Calculated properties

| formula | symmetry | theory | remark | energy of mixing from Cs2InBr5 and Rb2InBr5 in the P4/mmm structure [meV/atom] |
|---|---|---|---|---|
| CsRbInBr5 | Pmmm | r2SCAN meta-GGA | doubtful: the cell and its end members may not have kept one structure | 0.175 |